* hydroxyl-terminated beta-Ga$_2$O$_3$ (010) surface carrying 5.8 OH/nm² at terminal sites and 5.8 OH/nm² at bridging sites, adsorbed product of the step OH* + H2O2 → OOH* + H2O, coverage = 0.73/nm2: r2SCAN on r2SCAN+rVV10 geometries (remark: the product may have lower forms) ΔVL on adsorption with respect to the adsorbate-free substrate 0.02 eV
* fluorinated monoclinic HfO$_2$($\bar{1}$11) surface (18.3 F/nm²), intact adsorbed hexafluorobutadiene, coverage = 0.76/nm2: r2SCAN on r2SCAN+rVV10 geometries (remark: the surface is metastable, as it has a lower form) ΔVL on adsorption with respect to the adsorbate-free substrate -0.33 eV